Formula; Symmetry; Case; Theory; Remark; Log10 of the vacancies per host atom needed to trap half of the P (100 °C); Log10 of the vacancies per host atom needed to trap half of the P (400 °C); Log10 of the vacancies per host atom needed to trap half of the P (800 °C)
Mo3Al; Pm-3n; phosphorus trapped by the molybdenum vacancy; r2SCAN+rVV10 on rescaled r2SCAN geometries; not checked against measurements; -95.9; -53.5; -33.8
Mo3Si; Pm-3n; P trapped at a vacancy of Mo; r2SCAN+rVV10 on rescaled r2SCAN geometries; not checked against measurements; -88.1; -49.0; -30.9